Calculated properties

According to DFT-LDA, TiNbGaC (space group P-6m2) has a calculated E_gap of 0.00 eV.

At the HSE06+D3(BJ) level, GdHBr2 (space group P6_3/mmc) shows a hole eff. mass (directional harmonic avg.) of 0.740 mₑ, a Hill-averaged shear modulus GH of 22.00 GPa, a Young's modulus E in the Hill approximation of 54.22 GPa, a single-crystal elastic constant C11 of 104.9 GPa, a single-crystal elastic constant C12 of 23.93 GPa and a single-crystal elastic constant C13 of 10.23 GPa.

According to HSE06 hybrid DFT, Li2ZrO3 (space group Cmmm) has a lattice parameter along the a axis of 4.192 Å, a length of lattice vector b of 9.505 Å, a c-axis lattice parameter of 3.220 Å, a mass per unit volume of 3.963 g/cm³ and an average nearest-neighbour interatomic distance of 1.978 Å. In experiments on Li2ZrO3 (C2/c), the density is 4150 kg/m³ (298 K, theoretical density).

According to MACE-MPA-0 (machine-learned potential), ordered ScSe0.5S0.5 (space group R-3m) has a volume per atom of 19.1 Å3/atom.

According to HISS, LaRu2Si2N (space group I4/mmm) has a volume per atom of 15.7 Å3/atom.

According to HSE06 hybrid DFT, Ti2CAs (space group P6_3/mmc) (remark: doubtful: it includes the strain energy of another functional's geometry) has a ΔHf of -1.04 eV per atom.

According to DFT (PBEsol), Pb4Cd2Se5Te (space group P-3m1) (remark: without LO-TO splitting) has an ω_max(Γ) of 152 cm-1.

At the PET-OMat-S (machine-learned potential) level, MgZrRuRh (space group P4mm) shows a Hill-averaged shear modulus GH of 65.06 GPa, a Young's modulus E in the Hill approximation of 168.5 GPa, a single-crystal elastic constant C11 of 244.7 GPa, a single-crystal elastic constant C12 of 102.2 GPa, a single-crystal elastic constant C13 of 77.02 GPa and a single-crystal elastic constant C33 of 234.5 GPa.

According to HISS, Rb5CuO2Te (space group P4/mmm) has a calculated min. direct gap of 2.703 eV, a Hill-averaged shear modulus GH of 9.46 GPa, a Young's modulus E in the Hill approximation of 24.91 GPa, a single-crystal elastic constant C11 of 40.84 GPa, a single-crystal elastic constant C12 of 9.64 GPa and a single-crystal elastic constant C13 of 15.55 GPa.

According to vdW-DF, ScInBiO2 (space group I4mm) (ε_biax = -1.2% in the (001) plane) has an electronic density of states near the Fermi level (within about 0.2 eV) of 0.219 states/eV per atom.

At the r2SCAN meta-GGA level, Pb2CdSSe2 (space group Imm2) (remark: doubtful) shows an average electron effective mass of 0.23 mₑ.

According to r2SCAN meta-GGA, Sr2Pb2Ge2Sb3As (space group Cm) has an average electron effective mass of 0.15 mₑ.